DFT results

We ran DFT-r2SCAN on Na3AuO3 [P42/mnm] and found that its ρ is 5.28 g/cm3, its signed distance to the hull of all other phases (positive above) is -42 meV atom⁻¹ and its E_coh is 3.37 eV atom⁻¹. In experiments on Na3AuO3 (P42/mnm), the density is 5.2 g/cm³.

We ran DFT-r2SCAN on Ti4ReN5 [I4/m] and found that its ρ is 7.78 g/cm3, its signed distance to the hull of all other phases (positive above) is 163 meV atom⁻¹, its E_coh is 6.46 eV atom⁻¹ and its density of states at the Fermi level is 0.46 per eV per atom.